Simulation summary

Task: estimate the r2SCAN result for interstitially incorporated Rh in amorphous Ta3N5 (total cell charge +1, mean over cells of the lowest-energy site) (remark: a learned potential made the glass).
Answer: Bader partial charge of rhodium 0.48 e and net spin magnetization 0.0 Bohr magnetons

Q: What does ωB97M-V//ωB97X-D3(BJ) give for the gas-phase proton-transfer reaction SiF(OCH3)3 + HF → SiF2(OCH3)2 + CH3OH (remark: this method missed its lab check on activation energies)?
A: The enthalpy of the singlet transition state relative to the separated reactants at 298 K is 44.7 kJ/mol.

Task: estimate the r2SCAN+rVV10 result for wurtzite AlN with Zn on 16.7% of the cation sites and Ti on 16.7% of the cation sites ((0001) film at -3% biaxial strain, one quasi-random Al32Zn8Ti8N48 cell, uniform polarization reversal through the layered hexagonal structure).
Answer: average displacement of the anions with respect to the cations 1.308 Å and effective charge per anion over the polarization reversal path -2.88 e

Task: estimate the B3LYP-D4/C-PCM result for the second intermediate in the aqueous cleavage of the Si-O bond of SiF3-OTi(OH)3 (a cluster model of a silicate of Ti) by HF (3 further explicit waters, etchant at 1 mol/L, associative path; at this point: adduct).
Answer: interatomic distance r(Si-O) for the bond to the departing group 1.661 Å

Q: What does PBEsol give for a single N adatom on bare α-quartz SiO2(0001), closed by siloxane bridges (remark: not checked against measurements; the adatom is metastable, as it's lower once it enters or rearranges the surface)?
A: The adsorption energy relative to the free atom (negative = bound) is -0.010 eV.

Task: estimate the r2SCAN result for a Ga atom (bonded to 5 O; 2.86 Å from the defect) at interstitial H (charge +1; as a hydroxyl; nearest metals Ga at 2.3 Å, Zn at 2.4 Å, Zn at 2.5 Å, Zn at 2.5 Å and Ga at 2.9 Å) in a-InGaZnO4 at a low density of 5.53 g/cm³ (remark: such values missed their lab check; a learned potential made the glass).
Answer: nuclear quadrupole coupling constant C_Q of ⁷¹Ga -17.6 MHz and quadrupolar asymmetry 0.62

Q: What does HSE06 on r2SCAN geometries give for an O atom (of a hydroxyl; neighbours Ga at 1.85 Å (which has 4 O), Zn at 2.13 Å (5 O); H at 0.981 Å; 0.98 Å from the defect) at interstitial H (charge -1; as a hydroxyl; nearest metals Ga at 2.3 Å, Ga at 2.5 Å, Ga at 2.6 Å, Zn at 2.7 Å and Ga at 2.9 Å) in amorphous Ga-Zn oxide (Ga:Zn = 5:1) (remark: such values missed their lab check; a learned potential made the glass; metals trap two of the electrons)?
A: The ¹⁷O quadrupolar coupling constant C_Q is 6.56 MHz and the quadrupolar asymmetry is 0.40.

Q: What does r2SCAN+rVV10 give for an Al atom (bonded to 3 N, and to O of the surface) of intact adsorbed Al(NMe2)3 on hydroxylated monoclinic HfO2(-111), with 2.3 terminal OH and 2.3 bridging OH per nm² (coverage 0.76 per nm²)?
A: The Al-N bond length (min) is 1.83 Å, the maximum bond distance r_max(Al–N) is 1.96 Å, the adsorbate–surface Al–O bond length is 1.81 Å and the height z (z = 0 at the top heavy atom of the adsorbate-free surface) is 0.9 Å.

Q: What does LDA give for GaN (wurtzite), Zn content 16.7% and Ti content 16.7% of cation sites ((0001) film, +2% biaxial strain, one Ga32Zn8Ti8N48 SQS, lowest-barrier unconstrained switching path found, 48 f.u.) (remark: not checked against measurements)?
A: The ferroelectric switching barrier is 87.6 meV per formula unit.

Q: What does HISS give for interstitial carbon near the 4H-SiC(11-20)/SiO2 interface (2.5 Å into the amorphous SiO2 from interface 2, bonded to 2 O + 1 Si at charge +2, bonded to 2 O + 1 Si at charge -2, Fermi level at the VBM of 4H-SiC, against graphite) (remark: one site in one model; includes a wider rearrangement of the stack; its rebonding leaves an atom further out short of a bond; the defect moves or rebonds away from this site; not converged with the cell's size; not checked against measurements)?
A: The formation energy of the +2 charge state is 2.19 eV.

Q: What does LDA give for monolayer PbSnSeTe adopting the SnS structure, with Sn and Se located above Pb and Te (initialized with a polar distortion and relaxed) (remark: not checked against measurements)?
A: The Z_eff per metal atom over its polar displacement is 5.1 e.

Task: estimate the PBE0-D3(BJ)//ωB97X-D3(BJ) result for the reactant complex of the gas-phase abstraction Ir(EtCp)(CO)2 + NH2 → Ir(cyclo[C(CHCH3)CHCHCHCH])(CO)2 + NH3 (doublet spin state) (remark: not checked against measurements).
Answer: enthalpy change from the free reactants at 298 K -17.5 kJ/mol